| crystal | case | method | remark | result |
|---|---|---|---|---|
| non-crystalline InGaZnO4 | O atom (bonded to 3 In and 1 Ga; to 2 In and 1 Ga without the defect; 3.35 Å from the defect) at interstitial H (charge -1; as a hydroxyl; nearest metals Zn at 2.3 Å, Ga at 2.5 Å, Zn at 2.8 Å, Ga at 2.9 Å and Ga at 3.2 Å) | DFT (r2SCAN) | such values missed their lab check; a learned potential made the glass; it may ionize in a larger cell; metals trap two of the electrons, and in HSE06 such forms are almost never as stable as charge +1; includes a lasting rearrangement of the glass | ¹⁷O C_Q 4.28 MHz; asymmetry ηQ of the quadrupole coupling tensor 0.22 |
| hydroxylated α-quartz SiO2(0001) with 9.7 geminal silanols per nm² | etch step (*O)2SiF2 + H2O(g) → (*O)SiF2(OH) + *OH (H2O breaking the Si-O back bond), 1.44 nm^2 surface supercell | transition-state theory on ωB97M-V//r²SCAN+rVV10 with a CCSD(T) cluster correction | r2SCAN+rVV10 missed its lab check on barriers | log10(rate/s⁻¹) per free site, from the gas at 1 Torr and 250 °C -7.0; log10(rate/s⁻¹) per free site, from the gas at 1 Torr and 600 °C -3.4; log10 of the rate coefficient in s⁻¹ for crossing the activation barrier from the adsorbed state, 25 °C -14.0; log10 of the rate coefficient in s⁻¹ for crossing the activation barrier from the adsorbed state, 250 °C -3.1; log10 of the rate coefficient in s⁻¹ for crossing the activation barrier from the adsorbed state, 600 °C 2.7 |